First-principles data

HSE06 gives CuCNSe (P63mc, #186) a strong-absorption onset (α = 10 μm⁻¹) of 4.228 eV, a 589 nm reflectivity of 13.91 %, a refractive index at 589 nm of 2.190, a 589 nm extinction coefficient of 0.000, a refractive index at 193 nm of 1.534 and a 193 nm extinction coefficient of 1.181.